Simulation summary

DFT-r2SCAN run on Co3Ge2 [Pnma, no. 62] finished: ΔEf = -0.03 eV/atom
DFT (LDA) run on NiPW [P-62m, no. 189] finished: net spin moment = 0.00 μB per atom
DFT-r2SCAN run on Ba3O8 [Fmmm, no. 69] finished: ΔEf = -1.62 eV/atom
DFT-r2SCAN run on NaBiO3 [R3c] finished: ΔEf = -1.23 eV/atom
r2SCAN+rVV10 run on Ir2GaAs [Pmn21] finished: bulk modulus B0 = 192 GPa
DFT-r2SCAN run on Pd20In4B3 [P-3m1], (10-10) surface finished: electron work function = 4.61 eV
DFT-r2SCAN run on N3Sb12SnTiZr19 [P312, no. 149] finished: ΔEf = -0.95 eV/atom
DFT-HSE06 run on Cs4S4Sn [P-43n, no. 218] finished: computed band-gap energy = 3.64 eV
DFT-r2SCAN run on alpha-strontium metatantalate, (201) surface finished: semilocal EA = 2.68 eV, depth of the valence band maximum below the vacuum level in semilocal DFT = 6.47 eV
DFT-r2SCAN run on CrNb5O6 [P4/mmm] finished: cell volume per atom = 12.2 Å³ per atom
DFT-r2SCAN run on GaInSc4 [P-6m2, no. 187], (11-20) surface finished: electron work function = 3.77 eV
DFT-r2SCAN run on Sr4CuFe3O12 [Im-3m] finished: ΔEf = -2.12 eV/atom